Computed values

At the r2SCAN level, thallium molybdenum oxide (Tl$_{2}$MoO$_{4}$) [C2, #5] (remark: signs depend on the cell's orientation) shows a purely electronic Pockels coefficient r61 of -0.86 pm/V, a purely electronic Pockels coefficient r22 of 0.42 pm/V, a purely electronic Pockels coefficient r32 of 0.46 pm/V, a purely electronic Pockels coefficient r43 of 0.46 pm/V, a purely electronic Pockels coefficient r12 of -0.81 pm/V and a purely electronic Pockels coefficient r63 of -0.09 pm/V.

According to r2SCAN, KLiSO4 [P31c] (remark: signs depend on the cell's orientation) has a purely electronic Pockels coefficient r33 of -0.61 pm/V, a purely electronic Pockels coefficient r51 of 0.39 pm/V, a purely electronic Pockels coefficient r13 of 0.39 pm/V and a purely electronic Pockels coefficient r11 of -0.35 pm/V.

According to r2SCAN and r2SCAN+rVV10, In2S3 [Cm] (remark: signs depend on the cell's orientation) has a purely electronic Pockels coefficient r62 of 0.01 pm/V, a purely electronic Pockels coefficient r11 of -0.39 pm/V, a purely electronic Pockels coefficient r21 of 0.01 pm/V, a purely electronic Pockels coefficient r31 of 1.84 pm/V, a purely electronic Pockels coefficient r53 of 1.56 pm/V and a purely electronic Pockels coefficient r23 of 0.55 pm/V.

At the r2SCAN level, zinc indium gallium oxide (Zn$_{3}$InGaO$_{6}$) [R3m, #160] (remark: signs depend on the cell's orientation) shows a purely electronic Pockels coefficient r33 of 0.83 pm/V, a purely electronic Pockels coefficient r13 of -0.15 pm/V, a purely electronic Pockels coefficient r51 of -0.15 pm/V and a purely electronic Pockels coefficient r22 of 0.07 pm/V.

According to r2SCAN, Ba3SiO5 [P-43m] (remark: signs depend on the cell's orientation) has a purely electronic Pockels coefficient r41 of -1.87 pm/V.

At the r2SCAN level, Ba$_{2}$TiOF$_{6}$ [Cc, #9] (remark: signs depend on the cell's orientation) shows a purely electronic Pockels coefficient r33 of 2.47 pm/V, a purely electronic Pockels coefficient r11 of -1.36 pm/V, a purely electronic Pockels coefficient r31 of -1.12 pm/V, a purely electronic Pockels coefficient r51 of 0.87 pm/V, a purely electronic Pockels coefficient r53 of -1.03 pm/V and a purely electronic Pockels coefficient r13 of 0.94 pm/V.

According to r2SCAN, Ge$_{2}$B$_{2}$O$_{5}$ [P1, #1] (remark: signs depend on the cell's orientation) has a purely electronic Pockels coefficient r11 of -0.27 pm/V, a purely electronic Pockels coefficient r23 of -0.03 pm/V, a purely electronic Pockels coefficient r21 of 0.43 pm/V, a purely electronic Pockels coefficient r33 of 0.31 pm/V, a purely electronic Pockels coefficient r32 of 0.04 pm/V and a purely electronic Pockels coefficient r52 of -0.22 pm/V.

At the r2SCAN and r2SCAN+rVV10 level, W$_{3}$MoSe$_{4}$S$_{4}$ [P$\bar{6}$m2, #187] (remark: signs depend on the cell's orientation) shows a purely electronic Pockels coefficient r22 of -0.33 pm/V.

According to r2SCAN, sodium niobium sulfide (NaNbS$_{6}$) [Cc, #9] (remark: signs depend on the cell's orientation) has a purely electronic Pockels coefficient r11 of -1.75 pm/V, a purely electronic Pockels coefficient r23 of 0.82 pm/V, a purely electronic Pockels coefficient r42 of 0.58 pm/V, a purely electronic Pockels coefficient r53 of -0.37 pm/V, a purely electronic Pockels coefficient r62 of 0.49 pm/V and a purely electronic Pockels coefficient r31 of -0.26 pm/V.

At the r2SCAN level, NaCaBe$_{2}$(BO$_{3}$)$_{2}$F [Cc, #9] (remark: signs depend on the cell's orientation) shows a purely electronic Pockels coefficient r42 of -0.17 pm/V, a purely electronic Pockels coefficient r13 of 0.14 pm/V, a purely electronic Pockels coefficient r11 of -0.22 pm/V, a purely electronic Pockels coefficient r23 of -0.15 pm/V, a purely electronic Pockels coefficient r62 of -0.09 pm/V and a purely electronic Pockels coefficient r51 of 0.16 pm/V.

According to r2SCAN, Sr(OH)Cl [P63mc] (remark: signs depend on the cell's orientation) has a purely electronic Pockels coefficient r33 of -0.73 pm/V, a purely electronic Pockels coefficient r13 of -0.12 pm/V and a purely electronic Pockels coefficient r51 of -0.12 pm/V.

According to r2SCAN, KSi$_{2}$BO$_{6}$ [P2$_{1}$2$_{1}$2$_{1}$, #19] (remark: signs depend on the cell's orientation) has a purely electronic Pockels coefficient r52 of 0.10 pm/V, a purely electronic Pockels coefficient r41 of 0.10 pm/V and a purely electronic Pockels coefficient r63 of 0.10 pm/V.